Computed values

[HSE06+D3(BJ)] SbAs3Te6 [P21/m], P substituting for As (site 1 of 3), 1 in 12 (remark: doubtful: it includes the strain energy of another functional's geometry): ΔE_sub = 0.45 eV
[DFT (PBEsol)] ZrI₂, point defect S(I) (site 1 of 2) in a sheet, 1/24 substitution: ΔE_sub = -0.48 eV
[DFT (LDA)] tetragonal Na₂K₂SeTe [P4mm], point defect Ag(Na), 1/8 substitution (remark: doubtful: it includes the strain energy of another functional's geometry): ΔE_sub = 1.37 eV
[hybrid DFT (HSE06)] monoclinic AlGa₅As₅Sb [Pm], point defect Pb(Al), 1/4 substitution: ΔE_sub = 2.22 eV
[DFT (PBEsol)] Ba5Pt2In [Fmmm], Cd substituting for In, 1 in 4: ΔE_sub = 0.40 eV
[MS2] trigonal AlB₂P₃ [P3m1], point defect Se(P) (site 4 of 6), 1/18 substitution (remark: doubtful: it includes the strain energy of another functional's geometry): ΔE_sub = 0.94 eV
[optB88-vdW] tetragonal RhLaMgSi₂ [I4̄m2], point defect Sn(Si), 1/10 substitution (remark: doubtful: it includes the strain energy of another functional's geometry): ΔE_sub = 0.61 eV
[hybrid DFT (HSE06)] Mo6IrCu [Pm-3], Li substituting for Cu, 1 in 4: ΔE_sub = 0.47 eV
[SCAN+rVV10] K2SiP2 [Ibam], Al substituting for Si, 1 in 6 (remark: doubtful: it includes the strain energy of another functional's geometry): ΔE_sub = 0.11 eV
[PET-OMat-S+D3(BJ) (machine-learned potential)] monoclinic In₆N₂P₃As [Cm], point defect Sb(As), 1/4 substitution: ΔE_sub = 0.47 eV
[DFT (r2SCAN)] thortveitite-type Sc₂Ge₂O₇ [C2/m], point defect Be(Ge), 1/6 substitution: ΔE_sub = 2.75 eV
[hybrid DFT (HSE06)] orthorhombic CrZnSnSe₄ [Imma], point defect Au(Sn), 1/4 substitution: ΔE_sub = 0.91 eV
[DFT (r2SCAN)] trigonal MoTi₂C₂Si [P3m1], point defect Ge(Si) (6-fold site), 1/8 substitution (remark: doubtful: the cells may differ in a second way, such as a distortion that only some of them made, so their differences needn't come from the stated change): ΔE_sub = 0.06 eV
[DFT (PBEsol)] Ba2LaNbO6 [C2/m], Mn substituting for Nb, 1 in 4: ΔE_sub = 5.49 eV
[DFT (LDA)] Ti4GaGe7 [C2], Al substituting for Ge (site 1 of 5), 1 in 28 (remark: doubtful: it includes the strain energy of another functional's geometry): ΔE_sub = 0.09 eV
[DFT (r2SCAN)] Sc2Ni6B [Fm-3m], Al substituting for B, 1 in 4: ΔE_sub = 1.36 eV
[DFT (PBEsol)] tetragonal GaAgTe₂ [I4̄2d], point defect Zr(Ag), 1/8 substitution: ΔE_sub = 1.00 eV
[hybrid DFT (HSE06)] L12 PtFe₃ [Pm3̄m], point defect Sn(Fe), 1/24 substitution (remark: doubtful: the cells may differ in a second way, such as a distortion that only some of them made, so their differences needn't come from the stated change): ΔE_sub = -1.17 eV
[DFT (PBEsol)] BaLa2Co [R3m], Ru substituting for Co, 1 in 7: ΔE_sub = -0.32 eV
[r2SCAN+D3(BJ)] palmierite-type Nb₂Ba₃O₈, point defect Ta(Nb), 1/4 substitution: ΔE_sub = -0.47 eV
[DFT (r2SCAN)] cubic Al₈Fe₅ [I4̄3m], point defect Sb(Al) (12-fold site), 1/16 substitution (remark: doubtful: it includes the strain energy of another functional's geometry): ΔE_sub = 2.41 eV
[hybrid DFT (HSE06)] orthorhombic VTiNb₂O₈ [Imm2], point defect N(O) (site 1 of 4), 1/24 substitution (remark: doubtful: it includes the strain energy of another functional's geometry): ΔE_sub = 2.93 eV
[PET-OMAD-S (machine-learned potential)] tetragonal ZnIr₃V₂ [P4/mmm], point defect Au(Zn), 1/4 substitution: ΔE_sub = 1.04 eV
[hybrid DFT (HSE06)] triclinic Sn₂GeSi₉ [P1], point defect Al(Sn) (next to 2 Ge and 2 Si), 1/4 substitution (remark: doubtful): ΔE_sub = 0.12 eV
[DFT (r2SCAN)] NbRh [P4/mmm], Re substituting for Nb, 1 in 16 (remark: doubtful): ΔE_sub = -0.02 eV
[PET-MAD-S 1.6 (machine-learned potential)] MgAg2GeS4 [I-4], Ga substituting for Ge, 1 in 5: ΔE_sub = -0.63 eV
[r2SCAN+D3(BJ)] Al₂MgO₄ spinel [Fd3̄m], point defect Pb(Mg), 1/8 substitution (remark: doubtful: it includes the strain energy of another functional's geometry): ΔE_sub = 6.75 eV
[PET-OMAD-S (machine-learned potential)] C15 NbCr2 [Fd-3m], Pb substituting for Nb, 1 in 8: ΔE_sub = 1.58 eV
[HSE06+D3(BJ)] tetragonal Y₂O₂BrI [P4mm], point defect Se(Br), 1/4 substitution: ΔE_sub = 2.58 eV
[mBEEF] orthorhombic AlZnAg₂F₇ [Imma], point defect Hg(Ag) (8-fold site), 1/8 substitution (remark: doubtful: it includes the strain energy of another functional's geometry): ΔE_sub = 1.01 eV
[DFT (PBEsol)] Pd2Ge [P31m], Ag substituting for Ge (site 2 of 2), 1 in 9 (remark: doubtful): ΔE_sub = 1.94 eV
[SevenNet-0 (machine-learned potential)] Cs2LiBiCl6 [Fm-3m], Pb substituting for Bi, 1 in 4: ΔE_sub = 0.19 eV